Calculated properties

Within r²SCAN, Y₃Ir [#62] is found to have a mass density of 7.01 g/cm3, an energy above the convex hull of competing phases of 2 meV atom⁻¹, an energy of cohesion of 5.47 eV atom⁻¹ and a Fermi-level density of states of 0.96 per eV per atom. Th₄Ge₃Bi [#47] was studied in r2SCAN+rVV10, where its incompressibility equals 90 GPa. KGa3Cl8 [P2/c] was studied in r2SCAN+rVV10, where its incompressibility equals 16 GPa. Within the study of adsorption in BEEF-vdW (on RPBE's structures), the (100) surface of BeZn2 [P4/mmm] (slab: large) is found to have a standard deviation of the chlorine adsorption energy over the BEEF-vdW ensemble of 0.13 eV, a Bayesian error estimate for the OH adsorption energy (BEEF-vdW) of 0.24 eV and a BEEF-vdW ensemble uncertainty in the adsorption energy difference between Cl and OH of 0.22 eV. Within HSE, GdTa₇O₁₉ [#188] is found to have a calculated band-gap energy of 4.8 eV. Within r2SCAN+rVV10, the (2-1-11) surface of NdAgCl4 [P3] (remark: perhaps lowered by a distortion) is found to have a specific surface energy of 0.5 J/m². Within r²SCAN, Gd₄Ti₃O₁₂ [#14] is found to have a shear modulus of 78 GPa and a Young's modulus E of 200 GPa. Within r2SCAN+rVV10, CsLi₁₀MgGeSb₃S₁₆ [#2] is found to have a shear modulus of 11 GPa and a Young's modulus E of 30 GPa. Within DFT-LDA, YPb2Ge [Cmcm] is found to have a mean atomic volume of 25 Å³ per atom. Ba8MgSc3Nb4O24 [Pm-3m] was studied in r²SCAN, where its mass density equals 5.99 g/cm3, its energy above the convex hull of competing phases equals 20 meV atom⁻¹, its energy of cohesion equals 6.40 eV atom⁻¹ and its Fermi-level density of states equals 0.30 per eV per atom. Within r²SCAN, K3Ge13Si4 [Fd-3m] is found to have a formation energy from the elements of -0.1 eV atom⁻¹. Within HSE, HfGe(PO₄)₂ [#5] is found to have a magnetic moment of 0.0 μB/atom. KVO2(SO4)·3H2O [P21] was studied in r2SCAN+rVV10, where its mean atomic volume equals 10 Å³ per atom. SrLuMgGa₂Se₆F [#149] was studied in r2SCAN+rVV10, where its shear modulus equals 25 GPa and its Young's modulus E equals 64 GPa. Within r2SCAN+rVV10, Pb₁₁GdSbTe₁₇ [#1] is found to have a mean atomic volume of 33 Å³ per atom. Within HSE, antifluorite K₂O is found to have a calculated minimum direct band gap of 3.66 eV.